4H-SiC (P63mc), Al on Si's site next to B on C's site, 4H polytype, charge +1, spin 1/2, on the hexagonal site of Si and the quasi-cubic site of C, about Cs symmetry, nucleus: Si with 3 C at 1.86 to 1.90 Å and 1 B at 1.96 Å, 1.96 Å from the atom with the most spin, mean of 2 alike by PBEsol on HSE06 geometries (remark: this charge is never the stable one; probably depends on the cell's size; the isotropic part lacks core polarization) → ²⁹Si isotropic hyperfine coupling constant 0.88 MHz, anisotropic part b of the silicon-29 hyperfine interaction (where A∥ = a + 2b) -5.40 MHz